Formula & System & Functional & Remark & Result \\
\hline
low-density a-InGaZnO4 (ρ = 4.75 g/cm³) & O atom (bonded to 2 Ga and 1 Zn; 2.08 Å from the defect) at an O vacancy holding two H (charge +2; as one H on metal and a hydroxyl; the missing O was bonded to 2 In, 1 Ga and 1 Zn; nearest metals Ga at 1.9 Å, In at 2.2 Å, In at 2.6 Å, Zn at 2.6 Å and Zn at 3.5 Å) & r²SCAN & not checked against measurements; a learned potential made the glass; without the cell's charged background, about 0.2 eV higher per unit of positive charge; with the core hole its sign may differ & O 1s binding energy shift in the initial-state approximation, relative to the O mean in the pristine film 0.51 eV; initial-state contribution to the O 1s binding energy shift, referenced to the same atom with no defect present 0.38 eV \\
a-In–Ga–Zn–O with cation ratio In:Ga:Zn = 4:2:3 & O atom (bonded to 3 In and 1 Zn; 3.10 Å from the defect) at interstitial H (charge -1; as H on metal; nearest metals In at 1.9 Å, In at 1.9 Å, Zn at 3.5 Å, Zn at 3.5 Å and In at 3.6 Å) & r²SCAN & not checked against measurements; a learned potential made the glass; usually not the lowest form at this charge; includes a lasting rearrangement of the glass; without the cell's charged background, about 0.2 eV higher per unit of positive charge; with the core hole its sign may differ & O 1s binding energy shift in the initial-state approximation, relative to the O mean in the pristine film -0.02 eV; initial-state contribution to the O 1s binding energy shift, referenced to the same atom with no defect present -0.17 eV \\
amorphous In-Ga-Zn oxide (In:Ga:Zn = 5:1:3) & O atom (neighbours Zn at 1.96 Å (which has 4 O), Zn at 2.02 Å (5 O), In at 2.13 Å (6 O), In at 2.16 Å (6 O)), defect-free, quenched sample 2 & r²SCAN & not checked against measurements; a learned potential made the glass & O 1s binding energy shift in the initial-state approximation, relative to the O mean in the pristine film -0.16 eV \\
a-In–Ga–Zn–O with cation ratio In:Ga:Zn = 1:1:2 & O atom (bonded to 2 In and 2 Zn; 3.03 Å from the defect) at an O vacancy holding one H (charge -1; as H on metal; the missing O was bonded to 1 In, 1 Ga and 2 Zn; nearest metals Zn at 2.1 Å, In at 2.3 Å, Zn at 2.3 Å, Ga at 2.5 Å and Ga at 3.4 Å) & r²SCAN & not checked against measurements; a learned potential made the glass; metals trap two of the electrons, and in HSE06 such forms are almost never as stable as charge +1; includes a lasting rearrangement of the glass; without the cell's charged background, about 0.2 eV higher per unit of positive charge; with the core hole its sign may differ & O 1s binding energy shift in the initial-state approximation, relative to the O mean in the pristine film 0.61 eV; initial-state contribution to the O 1s binding energy shift, referenced to the same atom with no defect present 0.11 eV \\